First-principles data

Calculations on a C substitutional on O in romarchite (OSn) (1 in 16) with HISS (remark: doubtful: the average over energy may be far from the value at the Fermi level itself, and can even change the other way) yield a density of states within about 0.4 eV of the Fermi energy of 0.066 states/eV per atom.
With PBEsol, we obtain for Sr2NiH4 [I4/mmm] a mean atomic volume of 14 Å³/atom.
Calculations on the (001) facet of orthorhombic AgMg<sub>2</sub>Sr [#63] (8.4 Å film) with mTASK yield an electron work function of 2.9 eV.
With PBEsol, we obtain for a Te substitutional on Sb (site 1 of 3) in monoclinic In<sub>8</sub>P<sub>5</sub>Sb<sub>3</sub> [#6] (1 in 6) a ΔE<sub>sub</sub> of -0.1 eV.
Calculations on a Sn substitutional on As in tetragonal AsLa<sub>2</sub>O<sub>2</sub>PPd<sub>2</sub> [#99] (1 in 4) with rev-vdW-DF2 (remark: doubtful: it includes the strain energy of another functional's geometry) yield a ΔE<sub>sub</sub> of 0.4 eV.
With PBEsol, we obtain for rhombohedral Mo<sub>6</sub>V [#166] a density of states within about 0.2 eV of the Fermi energy of 0.524 states/eV per atom.
Calculations on a neutral missing In atom (site 4 of 5) in monoclinic Al<sub>3</sub>In<sub>5</sub>Sb<sub>8</sub> [#6] (32-atom cell, from the pure elements) with HSE06 (remark: doubtful: it includes the strain energy of another functional's geometry) yield an E<sub>f</sub> of 3.3 eV.
With HSE06, we obtain for Hf3Si2 [P4/mbm] a density of states within about 0.4 eV of the Fermi energy of 0.510 states/eV per atom.
With rVV10, we obtain for Co substituting for In (next to 1 Ga and 3 S) in InGaSSe [R3m] (12.5% Co) a M<sub>tot</sub> per cell of 2 μ_B and a maximum atom-resolved spin moment of 1.740 μ_B.
Calculations on the (100) facet of tetragonal AlMo [#129] (9.6 Å film) with PBEsol yield a density of states within about 0.2 eV of the Fermi energy of 0.782 states/eV per atom.
With PBEsol, we obtain for the (001) surface of Fe8Sn [I4/mmm] (3.6 Å film) a magnetic moment of 2.4 μB per atom.
Calculations on the (100) surface of FeCo8 [I4/mmm] (3.7 Å film) with r2SCAN yield a magnetic moment of 2.0 μB per atom.
Calculations on hexagonal Co<sub>3</sub>FeNi<sub>3</sub> [#176] with r2SCAN yield an a of 6.561 Å, a unit-cell edge length c of 4.026 Å, a volumetric mass density of 9.044 g cm⁻³, a mean nearest-neighbour distance of 2.453 Å and an average bond length from Fe to its 12 closest atoms of 2.481 Å.
Calculations on tetragonal AlCaPt<sub>2</sub>Si [#129] with PET-OMat-S (machine-learned potential) yield an elastic stiffness c44 of 46.24 GPa, a Voigt-Reuss-Hill Poisson ratio ν<sub>VRH</sub> of 0.412, a longitudinal wave velocity of the polycrystalline aggregate of 3.991 km/s, a transverse sound velocity v<sub>t</sub> of the polycrystalline aggregate of 1.544 km/s and a Θ<sub>D</sub> (elastic) of 198.1 K.
With HSE12s, we obtain for the (010) facet of orthorhombic Cu<sub>2</sub>GeS<sub>2</sub>Se<sub>2</sub>Zn [#31] (13.2 Å film) an E<sub>vac</sub> − E<sub>VBM</sub> of 5.8 eV.
Calculations on neutral Cu on the S site (next to 3 Cr and 1 Cu) in cubic Cr<sub>4</sub>CuGaS<sub>8</sub> [#216] (28-atom cell, from the pure elements) with PBEsol (remark: not the ground state) yield an E<sub>f</sub> of 3.4 eV.
With PET-OMAD-S (machine-learned potential), we obtain for the (10-11) facet of rhombohedral AgW<sub>6</sub> [#148] (7.8 Å film) a surface energy of 3.3 J m-2.
With rVV10, we obtain for a nanosheet of orthorhombic Bi<sub>2</sub>S<sub>3</sub>Sb<sub>2</sub>Se<sub>3</sub> [#26] (1 layer) an electron band mass of 0.15 m_e.
With HSE06, we obtain for neutral Mo on the Al site in tetragonal AlMo<sub>2</sub>W [#131] (32-atom cell, from the pure elements) (remark: doubtful: it includes the strain energy of another functional's geometry) an E<sub>f</sub> of 1.9 eV.
With HSE06, we obtain for neutral Co on the Ti site (next to 10 Al and 2 Co) in monoclinic Al<sub>8</sub>CoTi<sub>3</sub> [#10] (24-atom cell, from the pure elements) (remark: doubtful: it includes the strain energy of another functional's geometry) an E<sub>f</sub> of 1.7 eV.
Calculations on a Pb substitutional on In in tetragonal InO [#139] (5.56% Pb) with PBEsol (remark: doubtful) yield a M<sub>tot</sub> per cell of 0.257 μ_B and a maximum atom-resolved spin moment of 0.023 μ_B.
With BEEF-vdW, we obtain for the (101) facet of tetragonal CoPTa<sub>4</sub> [#124] (3.8 Å film) an electron work function of 4.3 eV.
Calculations on the (110) facet of beta-Ni<sub>2</sub>O<sub>7</sub>P<sub>2</sub> (5.0 Å film) with r2SCAN+rVV10 (remark: not the ground state) yield an E<sub>vac</sub> − E<sub>VBM</sub> of 7.1 eV.
With HSE06, we obtain for the (100) facet of monoclinic CaClInO<sub>2</sub> [#12] (21.6 Å film) an E<sub>vac</sub> − E<sub>VBM</sub> of 7.2 eV.